The neutral Zn vacancy (site 6 of 6) in S2SeTe3Zn6 (Cm) (36-atom host supercell, chemical potentials taken from the elemental phases) was studied in r2SCAN+D4, where its defect formation energy equals 2.47 eV.
Within optB88-vdW, the Ru2WZn(110) surface (P4/mmm) (6.5 Å thick) is found to have a density of states within about 0.2 eV of the Fermi level of 0.956 states/eV per atom.
The (110) surface of LiSb3O4Cl2 (Amm2) (7.5 Å film) was studied in r2SCAN+rVV10, where its surface energy equals 0.50 J/m².
A substitutional Ga impurity at the In site in Al3As2InSb2 (Cm) (sublattice concentration 1/4) was studied in BEEF-vdW, where its calculated widest gap near the Fermi level equals 0.482 eV and its calculated gap between filled and empty levels equals 0.482 eV.
Within GGA-PBEsol, CoCu2Pt (I-4m2) is found to have a volume of 12.2 Å³ per atom.
the Al5Ta4(100) surface (I4/mmm) (8.8 Å thick) was studied in GGA-PBEsol, where its work function equals 3.98 eV.
Within HSE, a substitutional Pb impurity at the In site in Br6InTl2Y (R3) (sublattice concentration 1/4) is found to have a calculated gap between filled and empty levels of 1.496 eV, a net spin moment of the cell of 1 μB and a largest spin moment on one atom of 0.292 μB.
O6Ta2V (C2/m) was studied in PBEsol+DMFT, where its largest lasting moment of a d shell in the paramagnet equals 2.955 μB and its largest instantaneous moment of a d shell equals 3.018 μB.
Within r²SCAN, Mg3YZn3 (P63/m) is found to have an energy of formation of -0.18 eV per atom.
Within r²SCAN, the (110) surface of PtAg3Zn4 (P4/mmm) (6.1 Å film) (remark: doubtful) is found to have a density of states within about 0.2 eV of the Fermi level of 0.415 states/eV per atom.
A substitutional S impurity at the Se site (site 1 of 2) in a sheet of Sb2Se3 (sublattice concentration 1/18) was studied in HSE (remark: doubtful: the result may have an error that comes from the set-up or the analysis), where its electron affinity equals 3.66 eV.
Within PET-OMAD-S (machine-learned potential), the neutral Au vacancy in AsAuCa (P63mc) (24-atom host supercell, chemical potentials taken from the elemental phases) is found to have a defect formation energy of 0.54 eV.